Computed values

Sc2Zn in Pnma by r²SCAN-L (remark: doubtful: it includes the strain energy of another functional's geometry) -> formation energy per atom -0.3 eV per atom
SrMgZnAuGa2 in C2/m by BEEF-vdW (remark: doubtful: it includes the strain energy of another functional's geometry) -> formation energy per atom -0.4 eV per atom
CaCoNi2Ga4 in R-3m by MACE-MPA-0 (machine-learned potential) -> formation energy per atom -0.4 eV per atom
Y5Ir4Ni in P4/mmm by SevenNet-0 (machine-learned potential) -> formation energy per atom -0.7 eV per atom
CaZnO2 in Pnma by DFT-LDA (remark: doubtful: it includes the strain energy of another functional's geometry) -> formation energy per atom -2.5 eV per atom
ordered Sr2PtCd3Al2.5Ga1.5 in Fmm2 by HSE06 hybrid DFT -> formation energy per atom -0.4 eV per atom
PtS2Cl2 in C2/m, two-dimensional crystal, layer count 1 by SevenNet-l3i5+D3(BJ) (machine-learned potential) -> formation energy per atom -0.5 eV per atom
ordered Ba2Sn0.5Ge0.5Bi2 in Cm by r2SCAN meta-GGA -> formation energy per atom -0.8 eV per atom
Sc4NS in C2/m by DFT-LDA (remark: doubtful: it includes the strain energy of another functional's geometry) -> formation energy per atom -1.5 eV per atom
Al2B4As3PSb2 in Cm by HSE06 hybrid DFT -> formation energy per atom 0.0 eV per atom
Sc3Co2RhPt6 in C2/m by DFT (PBEsol) -> formation energy per atom -0.8 eV per atom
ScBiO3 in Pnma by SOGGA (remark: doubtful: it includes the strain energy of another functional's geometry) -> formation energy per atom -2.4 eV per atom
Zn2HgBiI3 in Pm by DFT-LDA (remark: doubtful: it includes the strain energy of another functional's geometry) -> formation energy per atom -0.4 eV per atom
Mn6InGa3Al2 in Cm by r2SCAN meta-GGA -> formation energy per atom -0.2 eV per atom
GeSiC in I-4m2 by HSE06 hybrid DFT (remark: doubtful: it includes the strain energy of another functional's geometry) -> formation energy per atom 0.4 eV per atom
Na3AuCo4O8 in Imm2 by DFT (PBEsol) -> formation energy per atom -1.2 eV per atom
PtCo2Ru2Al5 in C2/m by DFT (PBEsol) -> formation energy per atom -0.5 eV per atom
Rh3Cu3Ag in Cmcm by MACE-MPA-0 (machine-learned potential) -> formation energy per atom 0.1 eV per atom
La3Y2Au3 in Immm by r2SCAN meta-GGA -> formation energy per atom -0.6 eV per atom
ordered In0.5Al0.5Se0.25S0.75 in Cm by DFT (PBEsol) -> formation energy per atom -0.7 eV per atom
Au2Zn2In in P4/mbm by DFT (PBEsol) -> formation energy per atom -0.2 eV per atom
Cu2ZnGeTe4 in I-42m by AM05 (remark: doubtful: it includes the strain energy of another functional's geometry) -> formation energy per atom 0.0 eV per atom
PtTeSe3S in P1 by rVV10 -> formation energy per atom -0.1 eV per atom
ordered NaSe0.25S0.75 in P3m1 by SevenNet-0 (machine-learned potential) -> formation energy per atom -0.8 eV per atom
ZnPb3Si2 in Pn-3m by DFT (PBEsol) -> formation energy per atom 0.4 eV per atom
K2H2SSe in P-1 by r²SCAN+D3(BJ) (remark: doubtful: it includes the strain energy of another functional's geometry) -> formation energy per atom -0.9 eV per atom
Mg4BiSbP2O12 in Amm2 by HSE06 hybrid DFT -> formation energy per atom -2.4 eV per atom
Sc4Pb5Ge3 in Cm by HSE06 hybrid DFT -> formation energy per atom -0.3 eV per atom
Mg6AuBi2 in P-62m by HSE06 hybrid DFT (remark: doubtful: it includes the strain energy of another functional's geometry) -> formation energy per atom -0.4 eV per atom
ordered CuInSe1.25S0.75 in Imm2 by WC (remark: doubtful: it includes the strain energy of another functional's geometry) -> formation energy per atom -0.4 eV per atom
BaAuNiSn2 in P4/nmm by DFT (PBEsol) -> formation energy per atom -0.5 eV per atom
TaSn2S4Se2 in C2/m, two-dimensional crystal, layer count 1 by mBEEF (remark: doubtful: it includes the strain energy of another functional's geometry) -> formation energy per atom -0.5 eV per atom